First-principles data

With DD-RSH-CAM, we obtain for the Ag_Hf defect in 1T-HfS₂ [P3̄m1, #164] (remark: a charge may not be stable) a highest stable defect charge state of 1 e.
With HSE06, we obtain for the (Ta_Hf–Al_Zr) defect complex in ordered Hf₀.₅Zr₀.₅O₂ [Pc, #7] (polar orthorhombic phase, Hf and Zr in alternate (001) planes, charge +1, spin 1/2, about C1 symmetry, nucleus: Hf with 7 O at 2.01 to 2.32 Å, 2.32 Å from the atom with the most spin) (remark: hardly checked against measurements for such a metal; a lower, rearranged state exists; the isotropic part lacks core polarization) a hafnium-177 hyperfine interaction tensor eigenvalue closest to zero of -10.6 MHz, a ¹⁷⁷Hf A-tensor eigenvalue of intermediate magnitude of -10.8 MHz and a ¹⁷⁷Hf HFC principal value A_ii (greatest in magnitude) of -11.3 MHz.
With r2SCAN, we obtain for interstitial F at the metastable form of the coincidence interface of Si-terminated NiSi2(111) with N-terminated TiN(111) (solute coverage 1 atom per 0.88 nm², 7:12 coincidence cell, 10.9° rotation, TiN strained -2.8% and -2.8%) (remark: this method missed its lab check; an idealized interface, with no sites tried inside the TiN; the clean interface may be only metastable; the fracture surfaces are metastable; the conductor would break within itself first) a change in ideal work of separation per segregant atom, Rice-Wang thermodynamic model, segregant on the TiN fracture surface (negative if embrittling) of -1.75 eV and a change in interfacial work of separation ΔW_sep per area, solute on the TiN side after fracture of -0.32 J/m^2.
Calculations on atomic I adsorbed on RhSi(011) (MnP-type, indexed with b < a < c, Si termination) pre-dosed to 8.8 Cl per nm² (1.58 nm² of surface per periodic cell) with optB88-vdW//rev-vdW-DF2 (remark: the same calculation in rev-vdW-DF2 missed its lab check on clean surfaces) yield an adsorption energy E_ads (negative = bound) of -2.03 eV and an E_ads − E_ads(clean surface), positive if weaker of 0.51 eV.
With r2SCAN, we obtain for Ir_i in amorphous GeSe (q = +1, average of the lowest-energy sites of the cells) (remark: this method missed its lab check; a learned potential made the glass) a minimum interatomic distance to Ir of 2.38 Å.
Calculations on the (V_O–Al_Zr) defect complex in monoclinic ZrO₂ (charge +2, spin 1/2, on the O site with 3 Zr at a mean 2.09 Å, about C1 symmetry, nucleus: Zr with 7 O at 2.04 to 2.30 Å, 4.35 Å from the atom with the most spin) with DD-PBE0 on HSE06 geometries yield a C_Q(⁹¹Zr) of -25.4 MHz and a net spin within the atom's Voronoi cell of 0.004 electrons.
Calculations on the aqueous conversion of [Y(C2H6O7P2)(H2O)7]⁺ (capped square antiprismatic, singlet, ligand bound by 2 phosphoryl O, protonated at alcohol O and phosphoryl O ×2) to [Y(C2H6O7P2)(H2O)5]⁺ (capped trigonal prismatic, singlet, ligand bound by 2 phosphoryl O, protonated at alcohol O and phosphoryl O ×2) (balanced by liquid water; ligand, in any protonation state: 1-hydroxyethane-1,1-diphosphonate) with r2SCAN-D4/SMD//B3LYP-D4 with no outer waters (remark: not checked against measurements) yield a change in standard Gibbs free energy at 25 °C of -6.9 kJ/mol.
With r2SCAN, we obtain for P replacing Si at the CoSi₂(111)/Ta(110) coincidence interface (Si-terminated CoSi₂, bcc Ta) (areal solute density 1/1.22 nm⁻², commensurate 5:8 surface cells, θ = 24.7°, ε(Ta) = 0.5%, -1.5%) (remark: not checked against measurements; an idealized interface, with no sites tried inside the Ta) an energy change on moving the solute from a substitutional site in bulk CoSi₂ to the most stable segregation site of -0.60 eV.
With r2SCAN on HSE06 geometries, we obtain for the (Si_Al–Si_Al) defect complex in theta-Al₂O₃ [C2/m, #12] (charge +1, spin 1/2, on the Al site with 4 O at a mean 1.77 Å and the Al site with 4 O at a mean 1.77 Å, about Cs symmetry, nucleus: Al with 6 O at 1.86 to 2.06 Å, 3.43 Å from the atom with the most spin, mean of 2 alike) (remark: this charge is never the stable one) an aluminum-27 nuclear quadrupole coupling eQV_zz/h of 3.55 MHz and a net spin within the atom's Voronoi cell of 0.007 electrons.
With r2SCAN + Kubo-Greenwood on PBEsol geometries, we obtain for Nb randomly substituted for Ir in cubic Ir [Fm3̄m, #225] (2.9 defects per 100 lattice sites, static lattice, directionally averaged) (remark: spin-orbit coupling, which is left out, would probably raise it) a residual electrical resistivity of 7.8 μΩ cm and a specific residual resistivity of the defects ρ_0/c of 2.7 μΩ cm per % of sites.
With HSE06 (partly with r2SCAN force constants) + T-matrix, we obtain for interstitial Li in monoclinic HfO2 [P21/c] (charge +1) (remark: not checked against measurements; the defect's scattering is probably a little low; a charged defect's resonance can depend on the cell's size; the host's anharmonic force constants fit less well than usual; rough, as an atom is too loosely held to be harmonic) a lowest resonant phonon-scattering frequency, sharp or broad, from the scattering phase shifts of 8.1 THz.
Calculations on the reaction Al(CH3)2* → AlCH3* + CH3* (decomposition of an adsorbed fragment; the group's CH3 moves to a surface Al atom that is three or more bonds from its site, and its Al atom bonds to a surface N atom that is two bonds from its site) at two bonded surface atoms (Al-H and N-Al(CH3)2) on (101̄0) face of AlN, otherwise bare (calculated in a cell of 1.23 square nanometers) with transition-state theory on RPBE//r2SCAN+rVV10 (remark: r2SCAN+rVV10 missed its lab check on barriers) yield a common logarithm of the barrier-crossing rate coefficient in s⁻¹ at 1100 °C of 11.6, a common logarithm of the barrier-crossing rate coefficient in s⁻¹ at 1350 °C of 11.7 and a common logarithm of the barrier-crossing rate coefficient in s⁻¹ at 1600 °C of 11.8.
Calculations on the band of the rock of CH3 bonded to C (mixed with the rock of CH2 bonded to C and N; the lower in wavenumber of 2 such; one mode per cell) at the reacting site before the step N-Hf(NH2)(NEtMe)2* + NH3 → N-Hf(NH2)2(NEtMe)* + HNEtMe (earlier: Hf(NEtMe)4 binds at N-H and loses NEtMe as HNEtMe, then NH3 replaces the grafted group's NEtMe with NH2, releasing HNEtMe) on β-Si₃N₄(0001) with surface densities of 6.0 nm⁻² for NH₂ and 6.0 nm⁻² for NH (cell covering 1.5 square nanometres) with r2SCAN+rVV10 (remark: such values missed their lab check in r2SCAN+rVV10) yield a harmonic frequency ω of 792 cm⁻¹ and a harmonic frequency ω of the deuterated analog (D for H) of 586 cm⁻¹.
Calculations on the gas-phase dissociation Mg(OiPr)2 → Mg(OiPr) + OiPr with r2SCAN-D4//ωB97X-D3(BJ) (remark: not checked against measurements) yield a D_0 of 3.82 eV.
With optB88-vdW//rev-vdW-DF2, we obtain for the decomposition of WOF₄* to WOF₃* + F* over silicon-terminated tetragonal WSi₂(112) with preadsorbed oxygen (12.1 atoms/nm²) (1.24 nm² of surface per periodic cell) (remark: this method puts whole depositions too far uphill; the surface itself rearranges; an adsorbed state may be short-lived; it may split as it lands; the layer rearranges into a higher form than its reference, and a lower one may exist; may include a further rebuilding of the surface) a reaction energy for separately adsorbed reactants and products of -0.62 eV.
Calculations on a Ga atom (bonded to 4 O; to 5 O without the defect; 3.02 Å from the defect) at interstitial H (charge -1; as H on metal; nearest metals In at 1.7 Å, Zn at 2.2 Å, Ga at 3.0 Å, In at 3.1 Å and In at 3.5 Å) in amorphous In-Ga-Zn-O (In:Ga:Zn = 10:1:1) with HSE06 on r2SCAN geometries (remark: such values missed their lab check; a learned potential made the glass; usually not the lowest form at this charge; includes a lasting rearrangement of the glass) yield a NQCC C_Q for Ga-71 of 19.2 MHz.
Calculations on an O atom (bonded to 1 In and 2 Ga; 2.89 Å from the defect) at interstitial H (charge -1; as a hydroxyl; nearest metals Ga at 2.5 Å, In at 2.7 Å, Ga at 3.1 Å, In at 3.2 Å and Ga at 3.2 Å) in amorphous indium-gallium oxide (1:2 In:Ga) with r2SCAN (remark: not checked against measurements; a learned potential made the glass; the structure isn't a minimum in HSE06; metals trap two of the electrons, and in HSE06 such forms are almost never as stable as charge +1; includes a lasting rearrangement of the glass; without the cell's charged background, about 0.2 eV higher per unit of positive charge; with the core hole its sign may differ) yield an O 1s binding energy shift without final-state effects, relative to the O average in the defect-free film of -0.14 eV and a defect-induced initial-state shift in the O 1s binding energy of the same atom of -0.08 eV.
With r2SCAN, we obtain for the (213̄1) twin boundary in hcp Ru with Mn solute (solute swapped for a Ru atom 1.3 Å from the plane of the boundary, one per 0.93 nm² of boundary area) (remark: this method missed its lab check) an energy change on moving the solute from a substitutional site in bulk Ru to the segregation site of -0.31 eV.
Calculations on the 12 non-hydroxyl O atoms (those within 4 Å of the defect) at interstitial H (charge +1; as a hydroxyl; nearest metals Zn at 2.3 Å, Zn at 2.5 Å, Ga at 2.7 Å, Ga at 3.0 Å and In at 3.0 Å) in a-InGaZnO₄ (cooling rate 270 K/ps) with r2SCAN (remark: not checked against measurements; a learned potential made the glass; without the cell's charged background, about 0.2 eV higher per unit of positive charge) yield an initial-state contribution to the mean oxygen 1s binding-energy shift from the same atoms in the absence of the defect of 0.16 eV.
Calculations on the (Ge_Si–F_C) defect complex in 4H-SiC [P6₃mc, #186] (4H polytype, -1 charge state, C1 symmetry) with RPBE at r2SCAN's lattice yield a bond length r(F–Si) in the defect centre of 1.662 Å.
Calculations on Si₂H₆(ads) → SiH₃SiH₂(ads) + H(ads) on NiSi(010) (Ni/Si termination, b < a < c) with harmonic transition-state theory on r2SCAN+rVV10//rev-vdW-DF2 (remark: the same calculation in rev-vdW-DF2 missed its lab check on barriers; further bonds break past the saddle) yield a common logarithm of the rate constant of the back reaction in s⁻¹ per site, at 300 °C and unit coverages of 3.4 and a log10 of the probability of reaction per surface impingement from the gas at 300 °C of 0.0.
Calculations on an O atom (bonded to 4 In; 1.73 Å from the defect) at an O vacancy (charge +2; the missing O was bonded to 4 In; nearest metals In at 2.1 Å, In at 2.3 Å, In at 2.6 Å, In at 2.7 Å and In at 3.3 Å) in amorphous In₂O₃ with LAK on r2SCAN geometries (remark: such values missed their lab check; a learned potential made the glass) yield a C_Q (e²qQ/h) of ¹⁷O of 3.15 MHz.
With rev-vdW-DF2, we obtain for SiHCl2 adsorbed on Si-terminated TaSi2(10-12) precovered with 17.7 Ta per nm² (1.53 nm² cell) (remark: an adsorbed state may be short-lived; the layer has a lower arrangement that the search missed) a smallest bond length between Si of the adsorbate and Ta of the surface of 2.59 Å, a smallest bond length between H of the adsorbate and Ta of the surface of 1.92 Å, a smallest bond length between Cl of the adsorbate and Ta of the surface of 2.45 Å, a d_max(Cl-Si) within the adsorbate of 2.44 Å and a Si-H bond length of the adsorbed species of 1.65 Å.
Calculations on Si(OH)F₂-CH₂SiH₃ Si-C bond oxidation by the anion HO₂⁻ in aqueous solution, cluster model of SiC or SiCO (stepwise oxidative pathway, 1 M etchant, 3 added explicit waters) with ωB97M-V/SMD//B3LYP-D4 (remark: this method missed its lab check; probably too high, as this functional overestimates saddles with a long O-O bond) yield a Gibbs energy of the second transition state relative to the separated reactants (C-O forms, Si-C breaks and O-O breaks, 25 °C) of 89.2 kJ/mol.
Calculations on N(CH₃)₂ transfer from Al(N(CH₃)₂)3Cl* to the Al-terminated NiAl(100) surface to give Al(N(CH₃)₂)2Cl* and N(CH₃)₂* with rev-vdW-DF2 (remark: this method puts whole depositions too far uphill) yield a reaction energy for separately adsorbed reactants and products of -0.75 eV.
Calculations on an In atom (bonded to 6 O; 3.99 Å from the defect) at an O vacancy (charge 0; the missing O was bonded to 1 In and 3 Zn; nearest metals Zn at 1.9 Å, In at 2.2 Å, Zn at 2.3 Å, Zn at 2.3 Å and In at 3.3 Å) in amorphous In-Zn oxide (In:Zn = 2:1) with r2SCAN (remark: such values missed their lab check, which had only other elements; a learned potential made the glass; includes a lasting rearrangement of the glass) yield a ¹¹⁵In NMR quadrupolar coupling parameter C_Q of 215 MHz and an asymmetry parameter η of the electric field gradient tensor of 0.68.
With optB86b-vdW on r2SCAN geometries, we obtain for Li impurity in hexagonal NbN [P6̄m2, #187] (Δμ_i ≤ 0 and vacancy E_f ≥ 0 as the only bounds on the rich limits, no limits from other compounds) (remark: not checked against measurements) a Q_int (equilibrium, Nb-rich, from the most stable site) of 5.23 eV and a Q_int (equilibrium, N-rich, from the most stable site) of 7.90 eV.
With r2SCAN+rVV10, we obtain for the band of the rock of CH3 bonded to Si (mixed with the antisymmetric Si-C stretch of CH3 bonded to Si; the 3rd highest in wavenumber of 3 such; 2 modes per cell) at the reacting site after the step O-H* + SiMe3(NMe2) → O-SiMe3* + HNMe2 on germanium (100)-(2×1) surface with one OH group and one hydrogen atom per dimer and the groups lined up on one side of the row (cell covering 1.3 square nanometres) (remark: the product may have lower forms) a mean harmonic wavenumber weighted by IR intensity of 682 cm⁻¹ and a harmonic frequency ω of the deuterated analog (D for H) of 534 cm⁻¹.
With HSE06, we obtain for a Si atom (bonded to 1 H at 1.58 Å and 3 Si at 2.37 to 2.39 Å; bonded to the added H; 2.3 Å into the Si from the interface) at interstitial H (charge +1; 1.3 Å into the Si from the interface) in a stack of Si4O5N2 on Si(001) (remark: one small model of the interface) a ground-state intrinsic atomic orbital (IAO) charge on the silicon atom of 0.16 e.
Calculations on an O atom (bonded to 3 In and 1 Zn at 2.05 to 2.32 Å) in amorphous In-Ga-Zn-O (In:Ga:Zn = 4:1:1) (non-defective cell, melt-quench realization 7) with r2SCAN with semicore states (remark: such values missed their lab check; a learned potential made the glass) yield a C_Q (e²qQ/h) of ¹⁷O of -1.57 MHz.
Calculations on the (Nᵢ–C_Si) defect complex in Si (spin state with total moment 0 μB for defect charge +1 and 1 μB for defect charge 0) with HISS + one-dimensional multiphonon theory with HSE06 coupling (remark: the carrier changes its orbital on the way; such values missed their lab check badly, and real capture can be far faster) yield a direct multiphonon hole capture cross-section at 300 K, charge state 0 of 3e-16 cm².
Calculations on atomic nitrogen adsorbate on unpassivated NiO(100) (surface coverage 0.73 /nm²) with r2SCAN+rVV10 (remark: no Hubbard U; a bond of the surface opens) yield a shortest N_ads–Ni_surf bond distance of 1.87 Å and a shortest N_ads–O_surf bond distance of 1.33 Å.